| formula | symmetry | system | method | result |
|---|---|---|---|---|
| Ga7Ti3 | C2/m, #12 | - | r²SCAN | electronic density of states near the Fermi level (within about 0.2 eV) 0.414 states/eV per atom |
| F3Ga4P3 | Cm, #8 | - | PBEsol | formation energy per atom -1.20 eV atom⁻¹ |
| Ag2GaIn2Sn3 | C222, #21 | - | r²SCAN | mean atomic volume 23.3 Å³/atom |
| BaLa2Ir | R-3m | +1% biaxial strain in the (0001) plane | HSE06 | calculated band-gap energy 0.00 eV |